DFT results

Calculations on Cs4Ag2PAs [P-6m2] (on the lattice of Cs4Na2PAs) with HSE yield a computed bandgap of 0.18 eV. With HSE, we obtain for Cs2GeF2Cl4 [I4/mmm] (at 4 GPa) a computed bandgap of 4.09 eV. Calculations on GeIn₄S₃ [I4/mmm, no. 139] with HSE yield a computed bandgap of 0.00 eV. Calculations on CCrTa [P3m1, no. 156] (ε_biax = +1.5% in the (11-20) plane) with OFR2 yield a computed bandgap of 0.00 eV.